Computed values

K2Al2Se3Te (space group C2)
functional: DFT (r2SCAN)
K-site bond length averaged over the 4 nearest neighbours: 3.320 angstrom